Calculated properties

Calculations on a neutral Zn vacancy in IrRh6Zn [P4/mmm] (32-atom cell) with hybrid DFT (HSE06) yield a density of electronic states g(E) within roughly 0.4 eV on either side of the Fermi level of 0.698 states/eV per atom. Calculations on a neutral missing potassium atom (VK) in trigonal K2SiH6 (54 atoms/cell) with DFT (r2SCAN) (remark: doubtful) yield a total spin magnetic moment of the cell of 0.333 μB and a maximum local spin moment of 0.011 μB. With DFT (PBEsol), we obtain for Ni5Pt2Rh [I4/mmm] a magnetization M of 0.5 μB/atom. Calculations on MgIn2SnO6 [R3] with DSH yield a computed max. energy gap near EF of 4.403 eV and a computed HOMO-LUMO gap of 4.403 eV. Calculations on Mo6Ta5Zr(001) surface [Immm] (t_film = 6.8 Å) with BLYP (remark: doubtful: it includes the strain energy of another functional's geometry) yield a surface formation energy of 2.2 J/m^2. Calculations on CoMgO3(10-11) surface [R-3] (t_film = 8.1 Å) with hybrid DFT (HSE06) yield a computed bandgap energy of 2.6 eV. With DFT (PBEsol), we obtain for WSi3O8 [Immm] an average volume per atom of 9 Å³ per atom. With hybrid DFT (HSE06), we obtain for nickel on the silver site (NiAg) in ZnAg6Ca2 [P-3m1] (1 of 18 replaced) (remark: doubtful: it includes the strain energy of another functional's geometry) a substitution energy E_sub of 0.5 eV. Calculations on AlCuCa(100) surface [I4/mmm] (t_film = 8.6 Å) with optB88-vdW yield an electron work function of 3.5 eV. With DFT (PBEsol), we obtain for a neutral missing arsenic atom (VAs) (site 1 of 2) in In6P2As3Sb [P2/m] (24 atoms/cell) a density of electronic states g(E) within roughly 0.4 eV on either side of the Fermi level of 0.424 states/eV per atom. Calculations on the neutral platinum self-interstitial (Pt_i) in Pt3Sn2S3Se7 [P3m1] (45 atoms/cell) with r2SCAN+rVV10 (remark: doubtful: the cells may differ in a second way, such as a distortion that only some of them made, so their differences needn't come from the stated change) yield a density of electronic states g(E) within roughly 0.4 eV on either side of the Fermi level of 0.181 states/eV per atom. Calculations on an atomically thin sheet of InSb3S2Te4 [P1] (1 ML) with rVV10 yield an electron effective mass of 0.48 m0. With DFT (r2SCAN), we obtain for a neutral missing tellurium atom (VTe) (6-fold site) in Bi2Ba2O2Te3 [C2/m] (27 atoms/cell) a mean outward relaxation of the nearest neighbours around the defect of -0.298 Å and a maximum host-atom displacement of 0.375 Å. Calculations on antimony on the selenium site (SbSe) in NbSeI3 [C2/c] (1 of 8 replaced) with DD-r2SCANH yield a computed max. energy gap near EF of 1.167 eV, a computed HOMO-LUMO gap of 1.167 eV, a total spin magnetic moment of the cell of 1 μB and a maximum local spin moment of 0.305 μB. With DFT (PBEsol), we obtain for MoNb5 [P4/mmm] an incompressibility of 196 GPa. Calculations on PtRuTa2(100) surface [I4/mmm] (t_film = 6.1 Å) with MACE-MPA-0 (machine-learned potential) yield a surface formation energy of 2.7 J/m^2. Calculations on indium on the aluminum site (InAl) (5-fold site) in Al3AgAu4Ca2 [C222] (1 of 9 replaced) with PET-MAD-S 1.6 (machine-learned potential) yield a substitution energy E_sub of 0.5 eV. Calculations on rhenium at the tin position in SnSr2O4 [#138] (1-in-4 replacement) with DFT (LDA) yield a total spin magnetic moment of the cell of 3 μB and a maximum local spin moment of 1.979 μB. Calculations on arsenic on the tellurium site (AsTe) (site 2 of 2) in Ga8Te2Se5S [P1] (1 of 4 replaced) with HSE06+D3(BJ) (remark: doubtful) yield a computed max. energy gap near EF of 1.386 eV. With DFT (PBEsol), we obtain for niobium on the titanium site (NbTi) in CoTiSi [P-62m] (1 of 9 replaced) (remark: doubtful: the average over energy may be far from the value at the Fermi level itself, and can even change the other way) a density of electronic states g(E) within roughly 0.4 eV on either side of the Fermi level of 0.733 states/eV per atom. With HSE12s, we obtain for Ge substituting for Si in Y2Pd5Si2 [P4/mmm] (1 in 8) a density of electronic states g(E) within roughly 0.4 eV on either side of the Fermi level of 0.263 states/eV per atom. With hybrid DFT (HSE06), we obtain for PbPdLa(10-10) surface [P-62m] (t_film = 20.1 Å) a density of electronic states g(E) within roughly 0.2 eV on either side of the Fermi level of 0.387 states/eV per atom. With r2SCAN+D3(BJ), we obtain for phosphorus on the sulfur site (PS) (site 7 of 10) in MoNbTa3S10 [Cm] (1 of 30 replaced) an a-axis length of 5.709 Å, a lattice parameter b of 3.296 Å, a c of 30.42 Å, an average distance from the impurity site to the 3 nearest atoms of 2.457 Å and a ΔV_atom/V_atom of -0.011 %. Calculations on lithium on the copper site (LiCu) (4-fold site) in Cu3PdLa2As4 [C222] (1 of 9 replaced) with DFT (r2SCAN) (remark: doubtful: the k-mesh, or the interpolation on it, may be too coarse) yield an a-axis length of 6.147 Å and a lattice parameter b of 6.192 Å.